DFT results

CsRbHgTe (P-43m)
functional: PBEsol+D3(BJ)
remark: doubtful
directionally averaged hole effective mass (harmonic mean): 0.968 m_e

CS<sub>2</sub> (Pnma)
functional: r²SCAN+rVV10
directionally averaged hole effective mass (harmonic mean): 2.202 m_e